Simulation summary

DFT-r2SCAN gives La3VN5 (space group I4/mcm) a NN V–N separation of 1.79 angstrom and a NN La–N separation of 2.48 angstrom.
DFT-r2SCAN gives lithium calcium americium oxide (Li6CaAmO6) (space group No. 163) an effective density of states in the valence band at 300 K of 1.2e+20 cm^-3, a splitting between the top valence band and the next same-spin band of 0.24 eV and an energy separation between the spin-up and spin-down valence-band maxima of 1.82 eV.
DFT-r2SCAN predicts that Sr2Rh4Sn3Ge (space group P-4m2) has a formation energy per atom of -0.67 eV per atom.
DFT-r2SCAN gives TaNb3C4 (space group Cmmm) a tantalum 5d density of states at the Fermi energy per eV per tantalum atom of 0.35, a niobium 4d density of states at the Fermi energy per eV per niobium atom of 0.53 and a carbon 2p density of states at the Fermi energy per eV per carbon atom of 0.15.